| Crystal | Symmetry | System | Functional | Remark | Result |
|---|---|---|---|---|---|
| Ba4Sn3O10 | I4/mmm | Ba vacancy, site 4e at 0 0 0.3 | r2SCAN with HSE06 band edges | further charges may be stable | ZPL position for electron capture by a center of charge -1 2.08 eV; dFC (electron capture, initial charge state -1) 0.85 eV; mean energy of the phonons coupled to electron capture by a center of charge -1 46 meV; lower limit of the Huang-Rhys parameter for electron capture at q = -1 18.5; classical CC-diagram barrier to nonradiative electron trapping by a defect of charge -1 0.44 eV; luminescence band maximum for radiative capture of an electron by the defect with charge -1 1.22 eV |
| magnesium oxide (MgO) | - | pair made of an Al-on-Mg substitution and H at an interstitial site (Al_Mg–H_i) | HSE | - | binding energy for p-type limit, EF = Ev (positive means attraction) -0.32 eV; binding energy for EF = Ev + Eg/2 (positive means attraction) -0.32 eV; binding energy for n-type limit, EF = Ec (positive means attraction) 0.71 eV; binding energy for neutral pair from neutral constituents (positive means attraction) 3.08 eV |
| Ba3Si2As4 | C2/c | Ge on As's site, site 8f at 0.25 0.2 0.29 | r2SCAN+rVV10 with HSE06 band edges | - | unpaired-electron count n_unp at a net charge of +1 0.00; unpaired-electron count n_unp at a net charge of 0 1; unpaired-electron count n_unp at a net charge of -1 0.00 |
| Ba5In2Bi5 | C2/m | neutral In vacancy (V_In), In-rich | r2SCAN+rVV10 | - | formation energy before geometry optimization 0.10 eV |
| AgAl5Se8 | P-42m | (100) face, top layer half a plane of AgAl2, then 2 Se | r2SCAN+rVV10 | - | directionally averaged tensile surface stress 0.1 N/m |
| Ti3Fe2Ga3 | P-62m | (11-20) surface, ending in 2 Ti over Ga | r²SCAN | - | work function Φ 3.77 eV |
| Zn2BeO3 | Imm2 | V on Zn's site | r2SCAN with HSE06 band edges | further charges may be stable | (3+/2+) defect level above the top of the valence band 1.07 eV; (3+/2+) defect level below the bottom of the conduction band 2.50 eV; (2+/+) defect level above the top of the valence band 1.74 eV; (2+/+) defect level below the bottom of the conduction band 1.83 eV |
| Sc2TaRu3 | Cmmm | (130) surface, ending in half a plane of Ru over Sc2Ta | r²SCAN | - | surface energy σ 2.61 J/m² |
| KVO3 | Pbcm | (100) surface, ending in O over O, V and O | r²SCAN | - | offset of occupied surface levels above the VB edge 0.83 eV; directionally averaged tensile surface stress 0.0 N/m |
| K2HgCl4·H2O | Pbam | (001) face, top layer HgO, then 2 Cl and, on the other side, top layer K2Cl2, then HgO | r²SCAN | - | avg. surface energy γs 0.22 J/m²; tensile surface stress averaged over both faces and all in-plane directions 0.1 N/m |
| BaIrO5 | P-1 | neutral Ba vacancy (V_Ba), Ba-rich | r²SCAN | - | formation energy 8.78 eV |
| high-temperature Ru2Ge3 | - | (100) face, top layer half a plane of Ge, then Ge and 2 Ru | r²SCAN | - | avg. surface energy γs 2.07 J/m²; tensile surface stress averaged over both faces and all in-plane directions 2.0 N/m |
| CoGeS | P21/c | (010) surface, ending in GeS over Co, from the bulk band edges | r²SCAN | - | electron affinity 4.78 eV |
| lanthanum orthoantimonate (LaSbO4) | P2_1/c | (001) face, top layer O, then LaO, from the bulk band edges | r²SCAN | - | ionisation energy 6.05 eV |
| lanthanum disilicate (La2Si2O7) | P1 | Zr-on-La substitution (Zr_La), site 1a at 0.31 0.0 0.49 | HSE | - | (+/0) defect level above the top of the valence band 4.93 eV; (+/0) defect level below the bottom of the conduction band 1.23 eV; (0/-) defect level above the top of the valence band 5.88 eV; (0/-) defect level below the bottom of the conduction band 0.28 eV |
| K2Zr(BO3)2 | R-3m | O self-interstitial (O_i), in the growth that favours it most | r2SCAN with HSE06 band edges | - | charge-state +1 formation energy (EF at the VB maximum) 2.67 eV; charge-state 0 formation energy (EF at the VB maximum) 2.88 eV; charge-state -1 formation energy (EF at the VB maximum) 5.40 eV; charge-state -2 formation energy (EF at the VB maximum) 7.55 eV |
| Ba2Ge | Pnma | self-localized electron | r²SCAN | no self-trapped carrier was found | self-trapping energy 0.00 eV |
| AgMg2InSe4 | I-42m | (101) surface, ending in half a plane of Ag over Se, from the bulk band edges | r2SCAN+rVV10 | - | ionisation energy 6.03 eV |
| Zr2Co2In | P4/mbm | (100) face, top layer Zr, then Co | r²SCAN | - | local moment on the cobalt atoms nearest the surface 1.53 Bohr magnetons |
| chalcopyrite InAlAs2 | - | As vacancy (V_As), in the growth that favours it most | r2SCAN+rVV10 with HSE06 band edges | further charges may be stable | charge-state -3 formation energy (EF at the VB maximum) 7.43 eV |
| K2NiZr2F12·6H2O | P21/c | (001) surface, ending in H over 2 F, from the bulk band edges | r2SCAN+U | - | electron affinity 2.55 eV |
| TiTaO4 | Cmmm | (100) face, top layer O, then TiTaO2 | r²SCAN | - | local moment on the titanium atoms nearest the surface 0.19 Bohr magnetons |
| Ba2La2NiTe2O12 | R-3 | (10-17) surface, ending in O over O, half a plane of Ni, BaLa, TeO, O and O | r2SCAN+U | - | change in distance of the outermost O atoms from the slab midplane on relaxation -0.11 Å |
| UHI2 | R3m | - | r2SCAN+rVV10 | - | energy cost of exfoliation per unit area (ΔE_exf) 15.8 meV Å⁻²; energy cost per atom of exfoliating a layer 58 meV/atom; monolayer IP 4.24 eV |
| gallium vanadate (GaVO4) | I-4 | (100) face, top layer O, then O and GaV, from the bulk band edges | r²SCAN | - | electron affinity 5.23 eV |
| W3B2 | P4/mbm | (110) surface, ending in half a plane of B over W2B2 | r²SCAN | - | work function Φ 4.99 eV |
| In7AlP8 | F-43m | P-on-In antisite (P_In), site 4a at 0 0 0, in the growth that favours it most | r2SCAN+rVV10 with HSE06 band edges | further charges may be stable | charge-state +2 formation energy (EF at the VB maximum) -0.33 eV; charge-state +1 formation energy (EF at the VB maximum) 0.64 eV; charge-state 0 formation energy (EF at the VB maximum) 1.87 eV |
| Nb4AlC3 | P63/mmc | dilute Ti solute | r²SCAN | it replaces Nb; with a chemical potential of -0.44 eV for the replaced atom | ΔH_sol (elemental solute reference) -1.42 eV |
| chalcopyrite copper aluminum disulfide | - | (101) face, top layer S, then Al, S and Al, from the bulk band edges | r²SCAN | - | electron affinity 3.40 eV |
| Mg3Te2Se | Cc | - | r2SCAN+rVV10 | - | energy above the convex hull 18 meV/atom; cohesive energy 3.35 eV per atom; theoretical density 3.67 g/cc; DFT+SOC formation energy -1.152 eV per atom |
| Ca3Al2As4 | C2/c | Al-on-Ca antisite (Al_Ca), site 4e at 0 0.1 0.25, in the growth that favours it most | r2SCAN with HSE06 band edges | - | defect formation energy at mid-gap 1.73 eV |
| Zn3BeTe4 | P-43m | Al-on-Be substitution (Al_Be) | r2SCAN+rVV10 with HSE06 band edges | - | (+/-) defect level above the top of the valence band 2.27 eV; (+/-) defect level below the bottom of the conduction band 0.50 eV |